Q: What does DFT (PBEsol) give for Sr6Ga9Al14Zn (space group C222)?
A: The electronic density of states near the Fermi level (within about 0.4 eV) is 0.263 states/eV per atom.

Q: What does MS-PBEl give for Zr6VSb2 (space group P31m)?
A: The electronic density of states near the Fermi level (within about 0.4 eV) is 0.862 states/eV per atom.